Computed values

Ba2TbO3Cl (space group No. 129); r²SCAN shifted to the HSE06 gap (remark: 4f levels left out); E_onset (direct absorption, α = 1/μm) 5.57 eV; calculated absorption onset relative to the band gap 0.80 eV; E_onset (direct absorption, α = 10/μm) 6.08 eV; absorption coefficient at 589 nm from direct transitions 0.00 per μm; ideal solar cell efficiency for a 0.5 μm thick absorber with direct absorption only 0.0 %
Ag2CdP2S6 (space group No. 15); r²SCAN+rVV10 shifted to the HSE06 gap; E_onset (direct absorption, α = 1/μm) 3.46 eV; calculated absorption onset relative to the band gap 0.54 eV; E_onset (direct absorption, α = 10/μm) 3.90 eV; absorption coefficient at 589 nm from direct transitions 0.00 per μm; ideal solar cell efficiency for a 0.5 μm thick absorber with direct absorption only 2.1 %
Tutton's salt (NH4)2Co(SO4)2·6H2O; r²SCAN+U+rVV10 shifted to the HSE06 gap; E_onset (direct absorption, α = 1/μm) 6.37 eV; calculated absorption onset relative to the band gap 1.28 eV; E_onset (direct absorption, α = 10/μm) 8.55 eV; absorption coefficient at 589 nm from direct transitions 0.00 per μm; ideal solar cell efficiency for a 0.5 μm thick absorber with direct absorption only 0.0 %
Na2CeYS4 (space group P2/m); r²SCAN shifted to the HSE06 gap; E_onset (direct absorption, α = 1/μm) 2.92 eV; calculated absorption onset relative to the band gap 0.13 eV; E_onset (direct absorption, α = 10/μm) 5.46 eV; absorption coefficient at 589 nm from direct transitions 0.00 per μm; ideal solar cell efficiency for a 0.5 μm thick absorber with direct absorption only 4.7 %